DFT results

Crystal & Symmetry & System & Theory & Result \\
\hline
In4ClSe2S & Cm & - & GGA-PBE & theoretical density 4.878 g/cc; ⟨dNN⟩ 2.788 Å; a 11.43 Å; cell parameter along the b axis 6.873 Å; unit-cell edge length c 8.235 Å; conventional unit-cell parameter β 133.9 degrees \\
Hf3ZrO8 & Immm & - & MACE-MPA-0 (machine-learned potential) & formation energy per atom -3.65 eV per atom \\
ordered YSc0.75Al0.25N2 & P2/m, No. 10 & - & GGA-PBEsol & average Al-site bond length (6 nearest neighbors) 2.220 Å \\
LiAlSn2P4 & I-4, No. 82 & under an applied pressure of 1.5 GPa & GGA-PBE & relative volume change -2.529 % \\